Computed values

compound	symmetry	functional	remark	result
cubic TaNa₃Te₄	P4̄3m, No. 215	G0W0 with the Bethe-Salpeter equation (from r2SCAN)	estimated for the indirect exciton, with the direct one at 2.18 eV	theoretical optical energy gap from BSE on top of G0W0 1.99 eV
monoclinic V₂CrCsO₇	P2/c, No. 13	r2SCAN+U	-	density 4.52 g cm⁻³; ΔE vs. competing phases 14 meV atom⁻¹
ZnHfN2	P63mc	r2SCAN+rVV10	-	average volume per atom 12.0 Å³ per atom
Sr2MnZn2Sb2O2	I4/mmm	DFT (r2SCAN)	-	maximum atomic magnetic moment μ_max 4.01 μ_B; magnetization 0.00 T; Fermi-level spin polarization magnitude 0.0 %; min(E_non-FM) − EFM -4.7 meV per magnetic atom